Computed values

According to DFT-PBEsol, a neutral Zr-on-Bi antisite in Zr2BiO2 [I4/mmm] (25-atom cell, from the pure elements) has an energy of formation of 2.86 eV.
According to DFT-HSE06, a neutral Ni vacancy (4-fold site) in Pt2Ni3B2 [C2/m] (35-atom cell) has a density of electronic states g(E) within roughly 0.4 eV on either side of the Fermi level of 0.333 states/eV per atom.
According to SCAN, Cu substituting for Hg in HgPo [P3121] (1 in 12) (remark: doubtful: it includes the strain energy of another functional's geometry) has a substitution energy E_sub of 0.46 eV.
At the DFT-r2SCAN level, K2NaInI4 [P2/m] shows a heat of formation of -1.45 eV/atom.